Simulation summary

NbTaK2O6 in R3m (biaxially strained by +1.5% in the (0001) plane) was studied in hybrid DFT (HSE06), where its theoretical smallest direct gap equals 3.684 eV. In experiments on AgAlSe2 (I-42d), the band gap is 2.55 eV (chalcopyrite). Within DFT-PBEsol, chalcopyrite AgAlSe2 in I-42d is found to have a theoretical smallest direct gap of 1.057 eV.